{"compound": "AgMg2InSe4", "space_group": "Cm", "method": "r²SCAN+rVV10", "effective electron mass in the b direction [m_e]": 0.13, "electron effective mass at 2° from the c axis [m_e]": 0.16, "electron effective mass m* along a direction tilted 2° from the reciprocal axis a* [m_e]": 0.21}
{"compound": "orthorhombic RbCeZnS₃", "space_group": "Cmcm", "method": "r²SCAN+rVV10", "electron effective mass along a [m_e]": 6.4, "electron effective mass along c [m_e]": 20}
{"compound": "tetragonal BaPr₂CuO₅", "space_group": "P4/mbm", "method": "r²SCAN", "in-plane (ab) electron effective mass [m_e]": 10, "electron effective mass along c [m_e]": 7.3}
{"compound": "rhombohedral Li₄CaBi₂", "space_group": "R3̄m", "method": "r²SCAN", "in-plane (ab) electron effective mass [m_e]": 0.49, "electron effective mass along c [m_e]": 0.25}
{"compound": "orthorhombic RbK₂Tl₂Cl₅", "space_group": "Immm", "method": "r²SCAN+rVV10", "electron effective mass along a [m_e]": 0.50, "effective electron mass in the b direction [m_e]": 1.6}
{"compound": "tetragonal AuHfF₆", "space_group": "I4/mmm", "method": "r²SCAN", "in-plane (ab) electron effective mass [m_e]": 1.6, "electron effective mass along c [m_e]": 0.80}
{"compound": "monoclinic Al₂SeSCl₂", "space_group": "Cm", "method": "r²SCAN+rVV10", "effective electron mass in the b direction [m_e]": 0.18, "electron effective mass at 6° from the c axis [m_e]": 1.8, "electron effective mass m* along a direction tilted 6° from the reciprocal axis a* [m_e]": 18}
{"compound": "hexagonal sodium bismuthide", "space_group": "P6₃/mmc", "method": "r²SCAN+rVV10", "in-plane (ab) electron effective mass [m_e]": 0.050, "electron effective mass along c [m_e]": 0.072}
{"compound": "K4AuI3", "space_group": "Cmmm", "method": "r²SCAN+rVV10", "electron effective mass along c [m_e]": 0.35, "effective electron mass in the b direction [m_e]": 0.78, "electron effective mass along a [m_e]": 1.8}
{"compound": "K2Mn3Br8", "space_group": "C2/m", "method": "r²SCAN+U+rVV10", "effective electron mass in the b direction [m_e]": 0.73, "electron effective mass at 4° from the c axis [m_e]": 1.0, "electron effective mass m* along a direction tilted 4° from the reciprocal axis a* [m_e]": 1.4}
{"compound": "orthorhombic strontium scandate", "space_group": "Cmcm", "method": "r²SCAN", "electron effective mass along a [m_e]": 0.51, "effective electron mass in the b direction [m_e]": 0.85, "electron effective mass along c [m_e]": 1.6}
{"compound": "monoclinic potassium tetraiodoaurate", "space_group": "P2₁/c", "method": "r²SCAN+rVV10", "effective electron mass in the b direction [m_e]": 0.30, "electron effective mass along an axis tilted 15 degrees from [101̄] [m_e]": 0.47, "electron effective mass along an axis tilted 7 degrees from [101] [m_e]": 0.54}
{"compound": "monoclinic RbNpV₂O₈", "space_group": "C2/m", "method": "r²SCAN", "electron effective mass along a [m_e]": 1.2, "effective electron mass in the b direction [m_e]": 1.3}
{"compound": "monoclinic NiSnF₄", "space_group": "C2/c", "method": "r²SCAN+U", "electron effective mass along an axis tilted 16 degrees from [101] [m_e]": 0.85, "electron effective mass along an axis tilted 8 degrees from [101̄] [m_e]": 1.5, "effective electron mass in the b direction [m_e]": 1.7}
{"compound": "ZnCrTi(PO4)3", "space_group": "R3c", "method": "r²SCAN+U", "in-plane (ab) electron effective mass [m_e]": 36, "electron effective mass along c [m_e]": 23}
{"compound": "tetragonal NaLuCr₂O₈", "space_group": "I4̄m2", "method": "r²SCAN", "in-plane (ab) electron effective mass [m_e]": 1.3, "electron effective mass along c [m_e]": 1.2}